First-principles data

With LDA, we obtain for monoclinic P21/c Hf0.5Zr0.5O2 co-doped with Si (6.25%) and Ce (6.25%) on the cation sublattice (unstressed, disorder represented by a single Hf14Zr14Si2Ce2O64 quasirandom cell) (remark: not checked against measurements; the monoclinic phase is strongly distorted) an energy referenced to the polar Pca21 structure of -31.8 meV per formula unit.

Calculations on antipolar Pbca ZrO2 co-doped with 3.12% Sc on the cation sublattice and 1.56% Cl on the anion sublattice (unstressed, disorder represented by a single Zr31ScO63Cl quasirandom cell) with LDA (remark: not checked against measurements) yield an energy referenced to the polar Pca21 structure of -14.3 meV per formula unit.

Calculations on tetragonal (P42/nmc) HfO2 co-doped with Al on 3.12% and Y on 3.12% of the cation sites, with compensating vacancies on 1.56% of the O sites (unstressed, disorder represented by a single Hf30AlYO63 quasirandom cell) with r²SCAN+rVV10 (remark: this method missed its lab check; the tetragonal cell is distorted, and is tetragonal only on average) yield an energy referenced to the polar Pca21 structure of 26.3 meV per formula unit.

Calculations on tetragonal (P42/nmc) Hf0.75Zr0.25O2 with Sc on 12.5% of the cation sites and compensating vacancies on 3.12% of the O sites (stress-free, one quasi-random Hf21Zr7Sc4O62 cell) with r2SCAN (remark: the same calculation in r2SCAN+rVV10 missed its lab check) yield an energy referenced to the polar Pca21 structure of 17.1 meV per formula unit.